First-principles data

Formula, Space group, Case, Functional, Remark, Result, lab value
amorphous HfO2 with 6.7 OH per nm², -, "reaction O-H* + HfCp(NMe2)3 → O-Hf(C5H5)(NMe2)2* + HNMe2 (HfCp(NMe2)3 = (cyclopentadienyl)tris(dimethylamido)hafnium) at a full inhibitor layer of pivalic acid (bound by tBuCOOH + OH* → C5H9O2* + H2O; 3.3 per nm²), less one molecule per cell,, 1.19 nm² cell, gas at 10 Pa", transition-state theory on r²SCAN+rVV10, not checked against measurements; one patch of a glass that a learned potential made; with estimated vibrations, "common logarithm of the net per-site reaction rate in s⁻¹ at 150 °C, competition from other reactions ignored -21.1; common logarithm of the net per-site reaction rate in s⁻¹ at 250 °C, competition from other reactions ignored -18.4; common logarithm of the net per-site reaction rate in s⁻¹ at 350 °C, competition from other reactions ignored -16.6", -
alpha-quartz silica, -, "complex formed by a fluorine-on-oxygen substitution and a hafnium-on-silicon substitution, charge -1", DFT (r2SCAN), such values missed their lab check, "initial-state O 1s core-level binding energy shift relative to the pristine crystal for an atom 3.3 Å from the defect center -0.67 eV; O 1s core-electron binding energy shift ΔCEBE referenced to defect-free bulk (initial-state model, mean of 2 atoms at a distance of 3.4 Å from the defect centre) -0.82 eV; initial-state Si 2p core-level binding energy shift relative to the pristine crystal for an atom 3.4 Å from the defect center -0.70 eV; initial-state O 1s core-level binding-energy shift relative to the perfect crystal (single atom 3.5 Å from the defect center, lower value of the 2 inequivalent sites at that distance) -1.34 eV; O 1s BE(defective) − BE(pristine), initial state only, single atom, higher-valued of 2 kinds of site at 3.5 Å from the defect centre -1.19 eV; initial-state O 1s core-level binding energy shift relative to the pristine crystal for an atom 3.6 Å from the defect center -0.85 eV", -
first transition state in the aqueous oxidation of the Si-Si bond of Si(SiH3)(OH)F-SiH3 (a cluster model of silicon) by H2O2, -, "3 further explicit waters, etchant at 1 mol/L, multistep oxidation; at this point: Si-O forms and H transfer", B3LYP-D4/C-PCM, -, "d(Si–Si) for the bond to the leaving group 2.361 Å; imag. freq. (abs. value) 470 cm^-1; r(Si–O, forming) 1.993 Å; ∠(forming bond, bond to LG) 87 deg", -
an adlayer of atomic N on Mo/N-terminated β-Mo2N(001), -, 1.08 nm² cell, rev-vdW-DF2, not checked against measurements, "average formation energy per adsorbate at a coverage of 0.9 nm⁻², relative to gas-phase N2 -1.30 eV; average formation energy per adsorbate at a coverage of 5.6 nm⁻², relative to gas-phase N2 -1.43 eV; average formation energy per adsorbate at a coverage of 11.1 nm⁻², relative to gas-phase N2 -0.87 eV; average formation energy per adsorbate at a coverage of 12.0 nm⁻², relative to gas-phase N2 -0.75 eV; average formation energy per adsorbate at a coverage of 13.0 nm⁻², relative to gas-phase N2 -0.64 eV; average formation energy per adsorbate at a coverage of 14.8 nm⁻², relative to gas-phase N2 -0.46 eV", -
reaction Ta((CH3)3CN)(NH)* → Ta((CH3)3CN)N* + H* on N-terminated ε-TaN(10-11), -, -, r²SCAN+rVV10//rev-vdW-DF2, this method puts whole depositions too far uphill, Δ_rE for separately adsorbed species -0.71 eV, -
gas-phase CH3OH activation by Pt(CH3)2 through oxidative addition to yield PtH(CH3O)(CH3)2, -, -, PBE0-D3(BJ)//ωB97X-D3(BJ), the same calculation in ωB97M-V missed its lab check on activation energies, ΔH‡(298 K) relative to separated reactants on the singlet surface 64.0 kJ/mol, -
hydroxylated monoclinic ZrO2(-111) with 4.5 bridging OH nm⁻², -, "reaction O-H* + Ru(PhEt)(Et-chd) → O-Ru(PhEt)(Et-chd·H)* (Ru(PhEt)(Et-chd) = (1-ethyl-1,4-cyclohexadiene)(ethylbenzene)ruthenium), 1.33 nm² cell, gas at 10 Pa", transition-state theory on r²SCAN+rVV10, this method missed its lab check on sticking probabilities; a lower path may exist; with estimated vibrations, "log10(A / s⁻¹) for the reaction from the adsorbed state at 250 °C 12.2; log10 of the surface reaction rate constant relative to the adsorbed state, k in s⁻¹, T = 250 °C -0.7", -
"Bi-doped InAs (F-43m, 2.8×10²⁰ cm⁻³, 1.56% of As sites substituted)", -, "periodic array of neutral dopants, at the undoped r2SCAN+rVV10 lattice, no spin-orbit coupling", LAK on r²SCAN geometries, not checked against measurements, conduction band velocity renormalization v/v_undoped at the nominal Fermi level for one electron per dopant (corrected for Brillouin-zone folding) 1; Bloch spectral weight of the unfolded CB where E_F would lie if each dopant donated one electron 99 %; Bi character of the CB (at E_F for 1 e⁻ per dopant) 0.5 %; replaced-atom character of the undoped conduction band at the energy corresponding to a filling of one electron per dopant 0.6 %, -
Si(NH2)3-N(CH3)SiH3 in water, -, before any attack on the bond shown by the dash, B3LYP-D4/C-PCM, -, Si–N distance to the leaving group 1.738 Å, -
bixbyite indium oxide, No. 206, "iridium-on-indium substitution, in its lowest form at each charge", hybrid DFT (HSE06), not checked against measurements, "algebraically smallest eigenvalue of P_ij, the elastic dipole tensor, in the 0 charge state (positive if the crystal expands) -7.5 eV; second-largest principal component of the elastic dipole tensor for charge state 0 (positive if the defect expands the lattice) -5.4 eV; highest principal component of the elastic dipole tensor, P_max (charge state 0, positive for expansion of the host) -5.4 eV", -
single adatom of Cu on Mo(110) with one quarter of its top-layer sites taken by Sn, -, -, DFT (PBEsol), the same calculation in r2SCAN+rVV10 missed its lab check on metal adatoms; the added element's arrangement is assumed, adsorption energy referenced to the isolated gas-phase atom (negative if bound) -3.474 eV, -
titanium nitride, No. 225, "suspended (100)-oriented film, 2.33 nm in thickness,, 11 atomic layers", PBEsol on rescaled r²SCAN geometries, not checked against measurements, E − E_bulk per atom at 0 K 0.074 eV atom⁻¹; excess energy per unit nominal surface area at 0 K 1.47 J/m^2, -
gas-phase dipolar dissociation e⁻ + Co(CO)2(NO)(NH3) → Co(CO)2(NO)⁻ + NH3⁺ + e⁻, -, -, B2GP-PLYP-D3(BJ)//ωB97X-D3(BJ), not checked against measurements, minimum energy thermochemically required for the reaction at 0 K 9.42 eV, -
perovskite polymorph of SrTiO3, -, "stress-free, space group Cc, pseudocubic axes a ≤ b ≤ c", PBEsol on r²SCAN+rVV10 geometries, not checked against measurements; its symmetry isn't settled, average oxygen Born charge along a -3.23 e; mean Born effective charge Z*_bb of O -3.24 e; mean cc component of the Born effective charge tensor of O -3.24 e, -
atomic H adsorbed on Si-terminated TaSi2(10-12), -, -, rev-vdW-DF2, -, shortest H–Si bond length between adsorbate and surface 1.64 Å; shortest H–Ta bond length between adsorbate and surface 2.03 Å, -
low-density amorphous InGaZnO4 (5.53 g/cm³), -, "O atom (bonded to 2 Ga and 1 Zn; 3.03 Å from the defect) at an O vacancy holding one H (charge -1; as H on metal; the missing O was bonded to 1 In, 1 Ga and 2 Zn; nearest metals Zn at 1.9 Å, Ga at 1.9 Å, In at 2.3 Å, Zn at 2.4 Å and Ga at 3.5 Å)", LAK on r²SCAN geometries, "such values missed their lab check; a learned potential made the glass; it may ionize in a larger cell; metals trap two of the electrons, and in HSE06 such forms are almost never as stable as charge +1", ¹⁷O C_Q 4.12 MHz, -
wurtzite GaN with Lu on 33.3% of the cation sites, -, "(0001) film at +1% biaxial strain, one quasi-random Ga32Lu16N48 cell, single domain", DFT (r2SCAN), the same calculation in r2SCAN+rVV10 missed its lab check, "effective d33 of a film clamped by its substrate, along the film normal 9.35 pm/V", -
rock-salt HfN, Fm-3m, -, r²SCAN+rVV10//rev-vdW-DF2, not checked against measurements, formation energy -1.97 eV atom⁻¹, formation enthalpy -369.2 kJ/mol (298.15 K)
gas-phase dissociative electron attachment e⁻ + Ta(NtBu)(NMe2) → Ta(NtBu)⁻ + NMe2, -, -, r²SCAN-D4//ωB97X-D3(BJ), not checked against measurements, minimum energy thermochemically required for the reaction at 0 K 3.12 eV, -
HCl attack on GeH(GeH3)2–OH (molecular model of germanium) in water with cleavage of the Ge–O bond, -, "3 further explicit waters, etchant at 1 mol/L, its parts already together, associative path", r²SCAN-D4/SMD//B3LYP-D4, this method missed its lab check, ΔG of the reactant complex vs. separated reactants (25 °C) 10.1 kJ/mol; ΔG(separated reactants → TS1) for Ge-Cl formation with 2 H transfers at 25 °C 21.6 kJ/mol; ΔG(separated reactants → intermediate adduct) at 25 °C 2.0 kJ/mol; ΔG_PC relative to isolated reactants (T = 25 °C) 1.4 kJ/mol, -
SiO2 on Si(001) (model 4), -, Si atom (bonded to 1 O at 1.67 Å and 3 Si at 2.31 to 2.40 Å; 2.0 Å into the Si from the interface) in a stack, PBEsol ΔSCF on HSE06 geometries, atoms' shifts narrowly missed their lab check; one small model of the interface; the frozen core made Si's shifts 12% too large in test molecules, "ΔE_B(Si 2p) referenced to the average line position inside the silicon 0.72 eV; Si 2p BE shift due to initial-state effects, relative to the average BE inside the Si 0.49 eV; Si 2p final-state shift vs. the mean BE inside the Si layer 0.23 eV", -
a-In–Ga–Zn–O with cation ratio In:Ga:Zn = 5:1:3, -, "In atom (bonded to 5 O at 2.05 to 2.20 Å), defect-free, quenched sample 3", HSE06 on r²SCAN geometries, "such values missed their lab check, which had only other elements; a learned potential made the glass", nuclear quadrupole interaction constant C_Q(¹¹⁵In) -125 MHz, -
amorphous ternary oxide containing indium and gallium in a mole ratio of 1 to 1, -, "Ga atom (bonded to 6 O; 3.43 Å from the defect) at interstitial H (charge -1; as H on metal; nearest metals In at 1.8 Å, Ga at 2.1 Å, In at 2.3 Å, Ga at 3.3 Å and In at 3.4 Å)", LAK on r²SCAN geometries, such values missed their lab check; a learned potential made the glass; usually not the lowest form at this charge, C_Q (e²qQ/h) of ⁷¹Ga 18.5 MHz, -
reaction W(C6H6)2(gas) + 2 SiH3N(CH3)2(gas) ⟶ WSi2(solid) + 2 CH3NCH2(gas) + 6 C2H2(gas) + 4 H2(gas), -, -, optB88-vdW//rev-vdW-DF2, "this method missed its lab check, putting depositions too far uphill", "reaction energy (electronic) 13.41 eV; ΔG_rxn (200 °C, each gas at 1 bar) 5.93 eV; ΔG_rxn (300 °C, each gas at 1 bar) 4.58 eV; ΔG_rxn (400 °C, each gas at 1 bar) 3.21 eV", -
zinc telluride, No. 216, "Na interstitial at the (111) CTB, a rotation twin, charge +1", HSE06 on r²SCAN geometries, not checked against measurements, "minimum segregation energy over sites in the planar fault, for the side of the polar fault on which the defect has the lower energy, negative if bound to the fault -0.189 eV", -
"β-Ga2O3(-201) slab in vacuum (6 cation layers, bulk space group C2/m)", -, "indexed on a 12.2 × 3.0 × 5.8 Å cell, 2×1 cell, with 1 NH3 taken up on each face per 45 Å² cell", one-shot HSE06 on r²SCAN+rVV10 orbitals and geometries, not checked against measurements, "surface energy σ (mean of both faces, relative to the crystal and free NH3 at 0 K) 0.52 J/m^2; energy relative to the bulk β (C2/m) phase and free NH3 at 0 K 120.7 meV per cation; energy of adsorption on the initially bare film, per NH3 (negative when energetically favoured) -1.199 eV", -
"dissociative electron ionisation of an isolated PS molecule (products: P, S⁺, 2 e⁻)", -, -, CCSD(T)//ωB97X-D3(BJ), not checked against measurements, minimum energy thermochemically required for the reaction at 0 K 14.58 eV, -
1 ML H(fcc)/Ru(0001), -, "C atom (bonded to 3 H and N; one of 2 alike) of intact adsorbed 1,3-dimethylimidazol-2-ylidene, coverage 0.99 per nm²", r²SCAN ΔSCF on r²SCAN+rVV10 geometries, "its lab check passed, but had no case like this; at best metastable, as a reacted form is lower; the hole is probably overscreened in this small cell", Fermi-referenced C 1s XPS binding energy calibrated to a single measured peak 286.21 eV, -
silicon, -, "substitutional nitrogen, net spin 1 μB at charge 0 and 0 μB at charge -1", hybrid DFT (HSE06), such values missed their lab check, "ΔE_rel at q = 0, initial geometry q = -1 0.27 eV; S_HR in charge state 0, from the geometry of charge state -1 12; 1D effective phonon energy ħΩ, charge 0, 0/-1 CCD 24 meV; ΔE_rel at q = -1, initial geometry q = 0 0.18 eV; S_HR in charge state -1, from the geometry of charge state 0 8.5; 1D effective phonon energy ħΩ, charge -1, 0/-1 CCD 21 meV", -
aluminum, No. 225, "Cu-S complex (substitutional Cu and off-center substitutional S on two Al sites), 108-site supercell", DFT (r2SCAN), this method missed its lab check on indium's pairs in Cu and Ag; may include binding to the vacancy beside S; may not be converged with the k-mesh, maximum binding energy among the configurations examined (attraction positive) 0.121 eV, -
gas-phase dissociative ionization e⁻ + Nb(NtBu)Cl2 → NbCl2 + NtBu⁺ (rearranged) + 2 e⁻, -, -, B2GP-PLYP-D3(BJ)//ωB97X-D3(BJ), not checked against measurements, minimum energy thermochemically required for the reaction at 0 K 11.75 eV, -
amorphous SiOCN with 11% H (modelled as Si40O40N18C10H14), -, "reaction Si-O + H2O → Si-OH + H-O of one molecule with one Si-O bond, at one 1.63 Å bond picked as typical, with the attacked Si bonded to 2 O, 1 N and 1 C, and the leaving O to 2 Si at an angle of 126° to the bond", transition-state theory on r²SCAN+rVV10, not checked against measurements; the glass is a bond-switching model; the attacked bond doesn't fully break; no tunnelling or back reaction, "log10 prefactor (s⁻¹, incl. ZPE term, 900 °C) 12.3", -